Q: What does HSE06-D3(BJ)//r2SCAN+rVV10 give for the etch step (*N)2TiF2 + HF(g) → (*N)TiF3 + *NH (HF breaking the Ti-N back bond; once the site has reacted with 1 HF; Ti in place of the reacting Si atom; the site also has a dative bond to *NH2) on (0001)-oriented β-Si3N4 covered by NH2 and NH species at respective areal densities of 6.0 and 6.0 per nm² (in-plane cell area of 1.50 nm²)?
A: The calculated gap of the thin slab with its surface states (before the step) is 3.66 eV, the highest occupied level of the slab (before the step, relative to vacuum) is -5.26 eV and the lowest unoccupied level of the slab (before the step, relative to vacuum) is -1.59 eV.

Q: What does HSE06-D3(BJ)//r2SCAN+rVV10 give for the etch step (*Ge)(*GeH)2GeH + H(g) → (*GeH)2GeH2 + *Ge• (H• breaking the Ge-Ge back bond) on Ge(110):H (1 H per top Ge) (in-plane cell area of 1.36 nm²) (remark: its k-points omit Γ, so the gap may be too wide)?
A: The calculated gap of the thin slab with its surface states (before the step) is 2.47 eV, the highest occupied level of the slab (before the step, relative to vacuum) is -5.14 eV, the lowest unoccupied level of the slab (before the step, relative to vacuum) is -2.67 eV and the calculated gap of the thin slab with its surface states (with the products adsorbed) is 1.18 eV.